Computed values

compound  functional  remark  result
amorphous Zn60Sn23In17 oxide  r2SCAN+rVV10  a learned potential made the glass  density ρ 6.170 g/cm3; E-modulus 104 GPa; mean coordination of the cations 4.83; bond length (mean) 2.040 angstrom; energy of formation ΔE_f -1.66 eV atom⁻¹
amorphous Si74N26 (mass density 2.458 g cm⁻³)  DFT (r2SCAN)  a learned potential made the glass  static dielectric constant 14.7
amorphous Al0.67Sc0.33O0.7N0.53  DFT (r2SCAN)  a learned potential made the glass  static dielectric constant 13.8
amorphous C85Si15 (mass density 2.625 g cm⁻³)  r2SCAN+rVV10  a learned potential made the glass  E-modulus 310 GPa; average coordination number Z 3.46; bond length (mean) 1.623 angstrom; energy of formation ΔE_f 0.561 eV atom⁻¹; pressure (−Tr(σ)/3) 1.3 GPa